Crystal	Symmetry	Method	Calculated band gap with spin-orbit coupling [eV]	Density [g/cm³]	Energy above competing phases [meV/atom]
Zn8Ta7SbO28	Cm	r2SCANh	4.52	6.66	116